Simulation summary

## wurtzite Al0.75Sc0.25N with Zn on 12.5% of the cation sites and compensating vacancies on 4.17% of the N sites, stress-free, one quasi-random Al30Sc12Zn6N46 cell, uniform polarization reversal through the layered hexagonal structure
r2SCAN meta-GGA results
remark: the same calculation in r2SCAN+rVV10 missed its lab check; real films switch at far lower fields
intrinsic coercive field from the path's steepest slope (forward): 13.8 MV/cm
intrinsic coercive field from the path's steepest slope (backward): 13.2 MV/cm

## polar orthorhombic (Pca21) ZrO2 with Mo on 12.5% of the cation sites and compensating vacancies on 6.25% of the cation sites, stress-free, one quasi-random Zr26Mo4O64 cell, uniform polarization reversal with oxygen crossing the cation planes, through Pbcm
r2SCAN+rVV10 results
remark: this method missed its lab check; real films switch at far lower fields
intrinsic coercive field from the path's steepest slope (forward): 25.5 MV/cm
intrinsic coercive field from the path's steepest slope (backward): 21.4 MV/cm

## Te-doped polar orthorhombic ZrO2 (Pca2₁) with Te on 6.25% of cation sites, 0 GPa, one Zr30Te2O64 quasirandom supercell, spatially uniform +P to −P switching, cross-plane oxygen motion through Pbcm
r2SCAN+rVV10 results
remark: this method missed its lab check; real films switch at far lower fields
intrinsic coercive field from the path's steepest slope (forward): 15.2 MV/cm
intrinsic coercive field from the path's steepest slope (backward): 16.0 MV/cm

## La-doped wurtzite Ga0.75Sc0.25N with La on 2.08% of cation sites, zero stress, single Ga35Sc12LaN48 SQS, homogeneous polarization switching via the nonpolar h-BN-like phase
DFT (PBEsol) results
remark: the same calculation in r2SCAN+rVV10 missed its lab check; real films switch at far lower fields
intrinsic coercive field from the path's steepest slope (forward): 23.9 MV/cm
intrinsic coercive field from the path's steepest slope (backward): 23.7 MV/cm

## Y-doped wurtzite Ga0.75Sc0.25N with Y on 2.08% of cation sites, zero stress, single Ga35Sc12YN48 SQS, homogeneous polarization switching via the nonpolar h-BN-like phase
DFT (PBEsol) results
remark: the same calculation in r2SCAN+rVV10 missed its lab check; real films switch at far lower fields
intrinsic coercive field from the path's steepest slope (forward): 22.8 MV/cm
intrinsic coercive field from the path's steepest slope (backward): 22.8 MV/cm

## wurtzite Al0.67Sc0.33N with Lu on 8.33% of the cation sites, stress-free, one quasi-random Al28Sc16Lu4N48 cell, uniform polarization reversal through the layered hexagonal structure
r2SCAN+rVV10 results
remark: this method missed its lab check; real films switch at far lower fields
intrinsic coercive field from the path's steepest slope (forward): 11.2 MV/cm
intrinsic coercive field from the path's steepest slope (backward): 10.8 MV/cm

## Y–Ge co-doped polar o-phase Hf0.5Zr0.5O2 (Pca2_1) with Y on 6.25% and Ge on 3.12% of cation sites, compensated by vacancies on 1.56% of O sites, σ = 0, Zr15Hf14Y2GeO63 SQS (one configuration), homogeneous P reversal through P4_2/nmc
r2SCAN meta-GGA results
remark: the same calculation in r2SCAN+rVV10 missed its lab check; real films switch at far lower fields
intrinsic coercive field from the path's steepest slope (forward): 8.3 MV/cm
intrinsic coercive field from the path's steepest slope (backward): 6.0 MV/cm

## Ti-doped polar orthorhombic HfO2 (Pca2₁) with Ti on 18.8% of cation sites, 0 GPa, one Hf26Ti6O64 quasirandom supercell, spatially uniform +P to −P switching, cross-plane oxygen motion through Pbcm
r2SCAN+rVV10 results
remark: this method missed its lab check; real films switch at far lower fields
intrinsic coercive field from the path's steepest slope (forward): 14.4 MV/cm
intrinsic coercive field from the path's steepest slope (backward): 14.4 MV/cm

## polar orthorhombic (Pca21) ZrO2 with Ti on 6.25% of the cation sites, (001) film at 0% biaxial strain, one quasi-random Zr30Ti2O64 cell, uniform polarization reversal through the tetragonal structure
DFT (PBEsol) results
remark: the same calculation in r2SCAN+rVV10 missed its lab check; real films switch at far lower fields
intrinsic coercive field from the path's steepest slope (forward): 8.1 MV/cm
intrinsic coercive field from the path's steepest slope (backward): 10.7 MV/cm

## Sn-doped polar orthorhombic ZrO2 (Pca2₁) with Sn on 12.5% of cation sites, σ = 0, Zr28Sn4O64 SQS (one configuration), homogeneous P reversal through P4_2/nmc
DFT (PBEsol) results
remark: the same calculation in r2SCAN+rVV10 missed its lab check; real films switch at far lower fields
intrinsic coercive field from the path's steepest slope (forward): 8.1 MV/cm
intrinsic coercive field from the path's steepest slope (backward): 10.6 MV/cm

## polar orthorhombic ZrO2 (No. 29) with La on 12.5% of cation sites, filling adjacent cation planes perpendicular to the b axis one after another, and compensating vacancies on 3.12% of O sites, zero stress, Zr28La4O62 supercell, homogeneous switching via Pbcm with O atoms crossing the cation planes
r2SCAN+rVV10 results
remark: this method missed its lab check; includes an atom's hop to another site; real films switch at far lower fields
intrinsic coercive field from the path's steepest slope (forward): 16.1 MV/cm
intrinsic coercive field from the path's steepest slope (backward): 12.7 MV/cm

## polar orthorhombic (space group No. 29) Hf0.5Zr0.5O2 with Ge on 3.12% of cation sites and uncompensated V_O on 3.12% of the O sublattice, σ = 0, Zr16Hf15GeO62 SQS (one configuration), homogeneous P reversal through P4_2/nmc
r2SCAN meta-GGA results
remark: the same calculation in r2SCAN+rVV10 missed its lab check; real films switch at far lower fields
intrinsic coercive field from the path's steepest slope (forward): 10.7 MV/cm
intrinsic coercive field from the path's steepest slope (backward): 8.2 MV/cm

## Ti-doped polar orthorhombic Hf0.5Zr0.5O2 (Pca2₁) with Ti on 3.12% of cation sites, σ = 0, Zr16Hf15TiO64 SQS (one configuration), homogeneous P reversal through P4_2/nmc
DFT-LDA results
remark: the same calculation in r2SCAN+rVV10 missed its lab check; real films switch at far lower fields
intrinsic coercive field from the path's steepest slope (forward): 14.2 MV/cm
intrinsic coercive field from the path's steepest slope (backward): 13.9 MV/cm

## Zn-Ta co-doped wurtzite GaN with 4.17% Zn and 2.08% Ta on the cation sites, zero stress, single Ga45Zn2TaN48 SQS, homogeneous polarization switching via the nonpolar h-BN-like phase
DFT (PBEsol) results
remark: the same calculation in r2SCAN+rVV10 missed its lab check; real films switch at far lower fields
intrinsic coercive field from the path's steepest slope (forward): 35.4 MV/cm
intrinsic coercive field from the path's steepest slope (backward): 35.4 MV/cm

## Pca2₁ ZrO2 with Ga on 6.25% and Nb on 6.25% of the cation sites, σ = 0, Zr28Ga2Nb2O64 SQS (one configuration), homogeneous P reversal through P4_2/nmc
r2SCAN+rVV10 results
remark: this method missed its lab check; real films switch at far lower fields
intrinsic coercive field from the path's steepest slope (forward): 5.3 MV/cm
intrinsic coercive field from the path's steepest slope (backward): 6.0 MV/cm

## Pca2₁ HfO2 with Lu on 6.25% and Ta on 6.25% of the cation sites, σ = 0, Hf28Lu2Ta2O64 SQS (one configuration), homogeneous P reversal through P4_2/nmc
r2SCAN meta-GGA results
remark: the same calculation in r2SCAN+rVV10 missed its lab check; real films switch at far lower fields
intrinsic coercive field from the path's steepest slope (forward): 20.4 MV/cm
intrinsic coercive field from the path's steepest slope (backward): 16.1 MV/cm

## wurtzite Al0.67Sc0.33N with Si on 12.5% of the cation sites and compensating vacancies on 4.17% of the cation sites, stress-free, one quasi-random Al24Sc16Si6N48 cell, uniform polarization reversal through the layered hexagonal structure
DFT (PBEsol) results
remark: the same calculation in r2SCAN+rVV10 missed its lab check; real films switch at far lower fields
intrinsic coercive field from the path's steepest slope (forward): 12.9 MV/cm
intrinsic coercive field from the path's steepest slope (backward): 12.7 MV/cm

## polar orthorhombic (Pca21) HfO2 with Sc on 3.12% of the cation sites and F on 1.56% of the anion sites, stress-free, one quasi-random Hf31ScO63F cell, uniform polarization reversal with oxygen crossing the cation planes, through Pbcm
r2SCAN meta-GGA results
remark: the same calculation in r2SCAN+rVV10 missed its lab check; real films switch at far lower fields
intrinsic coercive field from the path's steepest slope (forward): 18.0 MV/cm
intrinsic coercive field from the path's steepest slope (backward): 18.0 MV/cm

## hexagonal wurtzite AlN, (0001) film strained biaxially by +2%, single-domain switching through the nonpolar layered hexagonal structure
r2SCAN+rVV10 results
remark: this method missed its lab check; real films switch at far lower fields
intrinsic coercive field from the path's steepest slope (forward): 30.2 MV/cm
intrinsic coercive field from the path's steepest slope (backward): 30.2 MV/cm

## polar orthorhombic (Pca21) HfO2 with Y on 6.25% of the cation sites, Sc on 6.25% of the cation sites and compensating vacancies on 3.12% of the O sites, stress-free, one quasi-random Hf28Y2Sc2O62 cell, uniform polarization reversal with oxygen crossing the cation planes, through Pbcm
DFT-LDA results
remark: the same calculation in r2SCAN+rVV10 missed its lab check; real films switch at far lower fields
intrinsic coercive field from the path's steepest slope (forward): 20.2 MV/cm
intrinsic coercive field from the path's steepest slope (backward): 22.4 MV/cm

## HfO2 in the polar orthorhombic Pca2_1 phase, (001)-oriented layer strained biaxially by -1%, whole-crystal polarization flip by way of the tetragonal polymorph
r2SCAN meta-GGA results
remark: the same calculation in r2SCAN+rVV10 missed its lab check; real films switch at far lower fields
intrinsic coercive field from the path's steepest slope (forward): 20.0 MV/cm
intrinsic coercive field from the path's steepest slope (backward): 19.7 MV/cm

## Ti-doped polar orthorhombic HfO2 (Pca2₁) with Ti on 6.25% of cation sites, (111) thin film, in-plane biaxial strain +1%, one Hf30Ti2O64 quasirandom supercell, homogeneous ferroelectric switching along the Pbcm path in which O²⁻ penetrates the cation planes
r2SCAN meta-GGA results
remark: the same calculation in r2SCAN+rVV10 missed its lab check; real films switch at far lower fields
intrinsic coercive field from the path's steepest slope (forward): 17.2 MV/cm
intrinsic coercive field from the path's steepest slope (backward): 17.9 MV/cm

## Nb,N-codoped polar orthorhombic ZrO2 (Pca2₁) with Nb on 12.5% of cation sites and N on 6.25% of anion sites, mechanically free, single SQS configuration Zr28Nb4O60N4, uniform polarization flip, spacer layers turn polar and polar layers turn into spacers
DFT (PBEsol) results
remark: the same calculation in r2SCAN+rVV10 missed its lab check; real films switch at far lower fields
intrinsic coercive field from the path's steepest slope (forward): 11.7 MV/cm
intrinsic coercive field from the path's steepest slope (backward): 7.7 MV/cm

## Ce-doped polar orthorhombic ZrO2 (Pca2₁) with Ce on 12.5% of cation sites, mechanically free, single SQS configuration Zr28Ce4O64, uniform polarization flip, spacer layers turn polar and polar layers turn into spacers
r2SCAN+rVV10 results
remark: this method missed its lab check; real films switch at far lower fields
intrinsic coercive field from the path's steepest slope (forward): 7.0 MV/cm
intrinsic coercive field from the path's steepest slope (backward): 6.1 MV/cm